Simulation summary

HSE06 ΔSCF on r²SCAN+rVV10 geometries predicts that a surface Ti atom (bonded to 5 O, and to O of the adsorbate; 1.5 Å below the adsorbate-free surface's top heavy atom) beside intact adsorbed EtCOOH on hydroxylated (001) surface of anatase TiO2 with 4.7 terminal OH groups per nm² (surface coverage 0.78 nm⁻²) (remark: the real surface's full reconstruction is left out; its calibration, in a metal, may not carry over; less sure for a transition metal in a compound) has a Ti 2p3/2 binding energy (referenced to the vacuum level of the adsorbate-free surface, calibrated to one measured line) of 464.04 eV.